Simulation summary

Within r2SCAN+rVV10, BiSnTe3 (R3m, rhombohedral) is found to have a B0 of 32 GPa.
BaNb7O9 (P4/mmm, tetragonal) was studied in DFT (r2SCAN), where its B0 equals 216 GPa.
Within r2SCAN+rVV10, In2S5 (C2/m, monoclinic) is found to have a B0 of 23 GPa.
Within DFT (r2SCAN), Hf2NbAl (Cmcm) is found to have a B0 of 127 GPa.